crystal, space group, case, theory, remark, result, measured
tetragonal NaAlGe, P4/nmm, "Hf at the Na position, 25% Hf substitution", GGA-PBEsol, -, DOS within ~0.4 eV of EF 0.441 states/eV per atom, -
(112̄0)-oriented rhombohedral In₂PAs surface, R3m, d_slab = 8.6 Å, GGA-PBEsol, doubtful: it includes the strain energy of another functional's geometry, specific surface energy 0.59 J m-2, -
SrCaNbTiO6, Pmmm, -, SevenNet-l3i5 (machine-learned potential), -, mean atomic volume 12.8 Å³ per atom, -
(112̄0)-oriented trigonal Ga₂NAs surface, P3m1, d_slab = 3.6 Å, RPBE, -, ionization potential (IP) 5.19 eV, -
rhombohedral BiSbI₆, R3, -, PET-OMat-S+D3(BJ) (machine-learned potential), -, Hill-averaged shear modulus GH 7.11 GPa; VRH Young's modulus 17.62 GPa; elastic tensor component C11 25.51 GPa; elastic tensor component C12 6.25 GPa; elastic tensor component C13 5.38 GPa; elastic tensor component C33 17.83 GPa, -
orthorhombic TiVSi₄, F222, -, r²SCAN, -, theoretical bandgap energy 0.00 eV, -
(101̄0)-oriented WZ aluminum arsenide surface, -, d_slab = 6.9 Å, GGA-PBEsol, -, electron affinity χ 3.91 eV, "AlAs (zincblende, F-43m): electron affinity 3.5 eV (298 K)"
(001)-oriented orthorhombic Hf₂TiN₃ surface, Immm, d_slab = 4.7 Å, GGA-PBEsol, -, specific surface energy 3.24 J m-2, -